[hybrid DFT (HSE06)] zinc-blende ZnS (space group F-43m, No. 216), +4.5% shear strain between [110] and [001]: calculated minimum direct band gap = 3.147 eV, energy relative to the unstrained structure = 6.070 meV atom⁻¹, σ_shear = 2.164 GPa; vs experimental value: unstrained ZnS (zincblende, F-43m): band gap 3.66 eV (300 K)
[evGW0@r2SCAN] In8NP7 (space group P-4m2, No. 115): calculated minimum direct band gap = 0.429 eV
[r2SCAN+rVV10] Y2In2GaN5 (space group R-3m, No. 166): calculated minimum direct band gap = 1.838 eV
[GW (G0W0 from r2SCAN)] Hg2Cd4S3Se3 (space group P3m1, No. 156), on the lattice of Hg2Zn4S3Se3: calculated minimum direct band gap = 1.110 eV